Computed values

According to r2SCAN+rVV10, the reaction CH3* + H* → CH4(g) (recombinative desorption) at two neighbouring top atoms (In-CH3 and Ga-H) on otherwise H-terminated GaN(0001) (H on 3 of every 4 surface atoms, 1.05 nm² slab cell) (remark: this method missed its lab check on barriers) has an activation barrier of 2.59 eV and a reverse barrier (from the adsorbed products) of 1.65 eV.